DFT results

We ran DFT (PBEsol) on a (100)-oriented slab of PdSn2SrZn (~9 Å thick, indexed on the ordered crystal's axes, outermost Pd replaced by Pt) (remark: doubtful) and found that its density of states within about 0.2 eV of the Fermi level is 0.568 states/eV per atom.